Computed values

At the r²SCAN+rVV10//rev-vdW-DF2 level, Hf₂P (Pnnm) (remark: not checked against measurements) shows a harmonic free energy of formation at 200 °C (from solid Hf and black phosphorus) of -1.098 eV/atom, a harmonic free energy of formation at 300 °C (from solid Hf and black phosphorus) of -1.094 eV/atom and a harmonic free energy of formation at 400 °C (from solid Hf and black phosphorus) of -1.089 eV/atom.
According to optB88-vdW//rev-vdW-DF2, NbCl5 (C2/m) (remark: not checked against measurements; has imaginary modes) has a harmonic free energy of formation at 200 °C (from solid Nb and Cl2 gas at 1 bar) of -1.202 eV/atom, a harmonic free energy of formation at 300 °C (from solid Nb and Cl2 gas at 1 bar) of -1.140 eV/atom and a harmonic free energy of formation at 400 °C (from solid Nb and Cl2 gas at 1 bar) of -1.078 eV/atom.
According to RPBE//rev-vdW-DF2, TiZn₁₆ (Cmcm) (remark: not checked against measurements) has a harmonic free energy of formation at 200 °C of -0.042 eV/atom, a harmonic free energy of formation at 300 °C of -0.040 eV/atom and a harmonic free energy of formation at 400 °C of -0.038 eV/atom.
According to RPBE//rev-vdW-DF2, zinc-blende AlP (F-43m) (remark: not checked against measurements; has imaginary modes) has a harmonic free energy of formation at 200 °C (from solid Al and black phosphorus) of -0.628 eV/atom, a harmonic free energy of formation at 300 °C (from solid Al and black phosphorus) of -0.623 eV/atom and a harmonic free energy of formation at 400 °C (from solid Al and black phosphorus) of -0.618 eV/atom.
According to rev-vdW-DF2, Ti₃B₄ (Immm) (remark: not checked against measurements) has a harmonic free energy of formation at 200 °C of -0.944 eV/atom, a harmonic free energy of formation at 300 °C of -0.939 eV/atom and a harmonic free energy of formation at 400 °C of -0.935 eV/atom.
According to optB88-vdW//rev-vdW-DF2, C14 HfAl2 (P63/mmc) (remark: not checked against measurements) has a harmonic free energy of formation at 200 °C of -0.402 eV/atom, a harmonic free energy of formation at 300 °C of -0.396 eV/atom and a harmonic free energy of formation at 400 °C of -0.390 eV/atom.
At the RPBE//rev-vdW-DF2 level, IrI₃ (Fddd) (remark: not checked against measurements) shows a harmonic free energy of formation at 200 °C (from solid Ir and I2 gas at 1 bar) of 0.206 eV/atom, a harmonic free energy of formation at 300 °C (from solid Ir and I2 gas at 1 bar) of 0.268 eV/atom and a harmonic free energy of formation at 400 °C (from solid Ir and I2 gas at 1 bar) of 0.330 eV/atom.
According to rev-vdW-DF2, Ta₅N₆ (P6₃/mcm) (remark: not checked against measurements) has a harmonic free energy of formation at 200 °C (from solid Ta and N2 gas at 1 bar) of -1.020 eV/atom, a harmonic free energy of formation at 300 °C (from solid Ta and N2 gas at 1 bar) of -0.967 eV/atom and a harmonic free energy of formation at 400 °C (from solid Ta and N2 gas at 1 bar) of -0.915 eV/atom.
At the optB88-vdW//rev-vdW-DF2 level, Pt₃O₄ (Pm3̄n) (remark: not checked against measurements; open d shells are described poorly without a U) shows a harmonic free energy of formation at 200 °C (from solid Pt and O2 gas at 1 bar) of -0.340 eV/atom, a harmonic free energy of formation at 300 °C (from solid Pt and O2 gas at 1 bar) of -0.286 eV/atom and a harmonic free energy of formation at 400 °C (from solid Pt and O2 gas at 1 bar) of -0.234 eV/atom.
According to r²SCAN+rVV10//rev-vdW-DF2, RuI₃ (Pmmn) (remark: not checked against measurements) has a harmonic free energy of formation at 200 °C (from solid Ru and I2 gas at 1 bar) of -0.136 eV/atom, a harmonic free energy of formation at 300 °C (from solid Ru and I2 gas at 1 bar) of -0.077 eV/atom and a harmonic free energy of formation at 400 °C (from solid Ru and I2 gas at 1 bar) of -0.018 eV/atom.
At the r²SCAN+rVV10//rev-vdW-DF2 level, Ti₅Si₄ (P4₁2₁2) (remark: not checked against measurements) shows a harmonic free energy of formation at 200 °C of -0.828 eV/atom, a harmonic free energy of formation at 300 °C of -0.824 eV/atom and a harmonic free energy of formation at 400 °C of -0.819 eV/atom.
At the RPBE//rev-vdW-DF2 level, TaN (P-62m) (remark: not checked against measurements) shows a harmonic free energy of formation at 200 °C (from solid Ta and N2 gas at 1 bar) of -0.733 eV/atom, a harmonic free energy of formation at 300 °C (from solid Ta and N2 gas at 1 bar) of -0.682 eV/atom and a harmonic free energy of formation at 400 °C (from solid Ta and N2 gas at 1 bar) of -0.631 eV/atom.
According to optB88-vdW//rev-vdW-DF2, Cu₂P₇ (C2/m) (remark: not checked against measurements) has a harmonic free energy of formation at 200 °C (from solid Cu and black phosphorus) of -0.107 eV/atom, a harmonic free energy of formation at 300 °C (from solid Cu and black phosphorus) of -0.105 eV/atom and a harmonic free energy of formation at 400 °C (from solid Cu and black phosphorus) of -0.104 eV/atom.
At the RPBE//rev-vdW-DF2 level, CuO (P4₂/mmc) (remark: not checked against measurements; open d shells are described poorly without a U) shows a harmonic free energy of formation at 200 °C (from solid Cu and O2 gas at 1 bar) of -0.225 eV/atom, a harmonic free energy of formation at 300 °C (from solid Cu and O2 gas at 1 bar) of -0.180 eV/atom and a harmonic free energy of formation at 400 °C (from solid Cu and O2 gas at 1 bar) of -0.136 eV/atom.
At the r²SCAN+rVV10//rev-vdW-DF2 level, Co5B16 (Pmma) (remark: not checked against measurements) shows a harmonic free energy of formation at 200 °C of -0.131 eV/atom, a harmonic free energy of formation at 300 °C of -0.132 eV/atom and a harmonic free energy of formation at 400 °C of -0.133 eV/atom.
According to optB88-vdW//rev-vdW-DF2, Ni4B3 (Pnma) (remark: not checked against measurements) has a harmonic free energy of formation at 200 °C of -0.253 eV/atom, a harmonic free energy of formation at 300 °C of -0.255 eV/atom and a harmonic free energy of formation at 400 °C of -0.258 eV/atom.
At the rev-vdW-DF2 level, rutile NiF₂ (P4₂/mnm) (remark: not checked against measurements; open d shells are described poorly without a U) shows a harmonic free energy of formation at 200 °C (from solid Ni and F2 gas at 1 bar) of -1.500 eV/atom, a harmonic free energy of formation at 300 °C (from solid Ni and F2 gas at 1 bar) of -1.446 eV/atom and a harmonic free energy of formation at 400 °C (from solid Ni and F2 gas at 1 bar) of -1.393 eV/atom.
At the r²SCAN+rVV10//rev-vdW-DF2 level, AlCl₃ (C2/m) (remark: not checked against measurements) shows a harmonic free energy of formation at 200 °C (from solid Al and Cl2 gas at 1 bar) of -1.532 eV/atom, a harmonic free energy of formation at 300 °C (from solid Al and Cl2 gas at 1 bar) of -1.470 eV/atom and a harmonic free energy of formation at 400 °C (from solid Al and Cl2 gas at 1 bar) of -1.408 eV/atom.
At the r²SCAN+rVV10//rev-vdW-DF2 level, gamma-Ni₃₁Si₁₂ (remark: not checked against measurements) shows a harmonic free energy of formation at 200 °C of -0.483 eV/atom, a harmonic free energy of formation at 300 °C of -0.485 eV/atom and a harmonic free energy of formation at 400 °C of -0.487 eV/atom.
At the optB88-vdW//rev-vdW-DF2 level, VP4 (C2/c) (remark: not checked against measurements) shows a harmonic free energy of formation at 200 °C (from solid V and black phosphorus) of -0.336 eV/atom, a harmonic free energy of formation at 300 °C (from solid V and black phosphorus) of -0.330 eV/atom and a harmonic free energy of formation at 400 °C (from solid V and black phosphorus) of -0.323 eV/atom.
At the r²SCAN+rVV10//rev-vdW-DF2 level, AlB2-type NbB₂ (remark: not checked against measurements) shows a harmonic free energy of formation at 200 °C of -0.769 eV/atom, a harmonic free energy of formation at 300 °C of -0.767 eV/atom and a harmonic free energy of formation at 400 °C of -0.765 eV/atom.
According to optB88-vdW//rev-vdW-DF2, B20 PdAl (remark: not checked against measurements; counts from a falsely ferromagnetic state of an element) has a harmonic free energy of formation at 200 °C of -0.886 eV/atom, a harmonic free energy of formation at 300 °C of -0.883 eV/atom and a harmonic free energy of formation at 400 °C of -0.880 eV/atom.
At the rev-vdW-DF2 level, Sc₅Si₃ (P6₃/mcm) (remark: not checked against measurements) shows a harmonic free energy of formation at 200 °C of -0.781 eV/atom, a harmonic free energy of formation at 300 °C of -0.780 eV/atom and a harmonic free energy of formation at 400 °C of -0.778 eV/atom.
At the rev-vdW-DF2 level, ZrCl₄ (P2/c) (remark: not checked against measurements; has imaginary modes) shows a harmonic free energy of formation at 200 °C (from solid Zr and Cl2 gas at 1 bar) of -1.676 eV/atom, a harmonic free energy of formation at 300 °C (from solid Zr and Cl2 gas at 1 bar) of -1.616 eV/atom and a harmonic free energy of formation at 400 °C (from solid Zr and Cl2 gas at 1 bar) of -1.557 eV/atom.